We ran DFT-PBEsol on L12 ScPt3 in Pm-3m, cubic and found that its density of states within about 0.2 eV of the Fermi energy is 0.658 states/eV per atom, its polarization-averaged intraband plasma energy is 4.903 eV and its product of resistivity and electron mean free path, averaged over directions is 10.10 10⁻¹⁶ Ω m².
When SrCd2Si2 in P-3m1, trigonal is calculated with DFT-PBE, the density of states within about 0.2 eV of the Fermi energy is 0.668 states/eV per atom.
When TaP in P-6m2, hexagonal (fixed MoP cell) is calculated with DFT (LDA), the density of states within about 0.2 eV of the Fermi energy is 0.157 states/eV per atom and the average vF is 4.606 10⁵ m/s.
When LaRuGa in P4/nmm, tetragonal (fixed LaRuSi cell) is calculated with DFT-PBEsol, the density of states within about 0.2 eV of the Fermi energy is 0.865 states/eV per atom, the polarization-averaged intraband plasma energy is 3.434 eV, the in-plane Drude plasma frequency is 3.498 eV, the Drude plasma energy ħω_p along the c axis is 3.302 eV, the product of resistivity and electron mean free path, averaged over directions is 14.45 10⁻¹⁶ Ω m² and the (ρλ)_ab is 13.67 10⁻¹⁶ Ω m².